| Compound | Case | Functional | Remark | Result |
|---|---|---|---|---|
| the gas-phase reaction Si(NMe2)3(NiPr2) → Si(NMe2)3 + NiPr2 | - | a collision-limit estimate on ωB97M(2)//PBE0-D3(BJ) | not checked against measurements | log10(k∞,max/s⁻¹) at 200 °C -21.6; log10(k∞,max/s⁻¹) at 300 °C -14.0; log10(k∞,max/s⁻¹) at 400 °C -8.7 |
| F2 adsorbate on dimerized Si0.5Ge0.5(100), 2×1 reconstruction, every dimer atom carrying exactly one H | coverage 0.82 per nm², reacted: split into 2 × F (on Si), 1 F-F bond opened | r²SCAN+rVV10 | one random arrangement of the alloy | length of the shortest adsorbate-to-surface F-Si bond 1.60 Å |
| polar o-phase (Pca21) Hf0.5Zr0.5O2 (111) film with 5 layers of metal ions and vacuum on both sides | polar axis c, Hf and Zr in alternate planes, in-plane lattice relaxed, with areas as cut, bare | r²SCAN+rVV10 | not checked against measurements; includes the effect of the field from its faces' net charge | slab energy in excess of the bulk crystal divided by the total area of both surfaces 1.628 J/m2; relative energy ΔE referenced to monoclinic P21/c bulk 499.9 meV per cation |
| In-Ga-Zn oxide (amorphous, 1:1:2 metal atomic ratio) | O atom (bonded to 3 In and 1 Zn; 3.25 Å from the defect) at interstitial H (charge -1; as H on metal; nearest metals Zn at 1.7 Å, In at 1.9 Å, Zn at 2.7 Å, Ga at 2.9 Å and Zn at 3.4 Å) | r²SCAN | not checked against measurements; a learned potential made the glass; usually not the lowest form at this charge; includes a lasting rearrangement of the glass; without the cell's charged background, about 0.2 eV higher per unit of positive charge; with the core hole its sign may differ | O 1s binding energy shift without final-state effects, relative to the O average in the defect-free film -0.04 eV; initial-state contribution to the O 1s binding energy shift, referenced to the same atom with no defect present -0.29 eV |
| interstitial La in phosphosilicate glass, one P to every eight Si | in charge state +1, mean value across supercells | r²SCAN+rVV10 on r²SCAN geometries | not checked against measurements; the glass is a bond-switching model; a lower path may be missing; a saddle is unconfirmed | migration barrier over 10 Å from the lowest-energy site 2.83 eV |
| gas-phase dissociation Mg(NH2)(OtBu) → Mg(OtBu) + NH2 | - | r²SCAN-D4//ωB97X-D3(BJ) | not checked against measurements | BDE(0 K) 3.29 eV |
| pristine Mo(110) | C atom (bonded to 2 C and S, and to Mo of the surface) of intact adsorbed PhSH, θ = 0.89 nm⁻² | PBEsol ΔSCF on r²SCAN+rVV10 geometries | its lab check passed, but had no case like this; at best metastable, as a reacted form is lower | C 1s core-level binding energy relative to EF (calibrated against one experimental peak) 284.88 eV |
| a-InGaO (In:Ga = 1:1) | O atom (bonded to 2 In and 1 Ga at 1.90 to 2.10 Å), undefected host, quenched structure no. 1 | r²SCAN | such values missed their lab check; a learned potential made the glass | ¹⁷O C_Q 5.28 MHz; electric field gradient asymmetry parameter 0.59 |
| wurtzite AlN with Ca on 8.33% of the cation sites and Ti on 8.33% of the cation sites | (0001) film at +2% biaxial strain, one quasi-random Al40Ca4Ti4N48 cell, single domain | r²SCAN+rVV10 | this method missed its lab check | effective d33 of a film clamped by its substrate, along the film normal 8.79 pm/V |
| Y2Si2O7 in the amorphous state | reaction Y-O + HF → Y-F + H-O of one molecule with one Y-O bond, one site picked for a low TS, d(Y–O) = 2.41 Å, CN(attacked Y) = 8 O, CN(leaving O) = 1 Si + 3 Y, angles to the bond at O = 96°, 101°, 151° | r²SCAN+rVV10 | this method missed its lab check on reaction energies; a learned potential made the glass; other bonds change too; the search is unsure in glasses with a metal; the molecule falls apart with no barrier; the attacked bond doesn't fully break | ΔG of reaction at 25 °C, 1 bar per gas -1.17 eV; ΔG of reaction at 400 °C, 1 bar per gas -0.58 eV; ΔG of reaction at 900 °C, 1 bar per gas 0.18 eV |
| bilayer of α-In2Se3 (fourfold side up) on α-In2Se3 (fourfold side down) in AbBcA AcBbA stacking | under -1% biaxial strain, stacking listed bottom to top, anions in uppercase | HSE06-D3(BJ) on r²SCAN+rVV10 geometries | not checked against measurements; a layer's own planes slip at some shifts, so it may keep its form only by symmetry; sensitive to the layer spacing, which this method didn't relax | energy referenced to the AbBcA BaCcB stacking order 154.18 meV per unit cell |
| gas-phase reaction Be(NEt2)2 → BeH(NEt2) + EtN=CHMe | - | transition-state theory on ωB97M(2)//PBE0-D3(BJ) | not checked against measurements; the saddle lies below the separated products | log10 of the high-pressure-limit unimolecular rate constant k∞ in s⁻¹ at 200 °C -5.4; log10 of the high-pressure-limit unimolecular rate constant k∞ in s⁻¹ at 300 °C -2.2; log10 of the high-pressure-limit unimolecular rate constant k∞ in s⁻¹ at 400 °C 0.1 |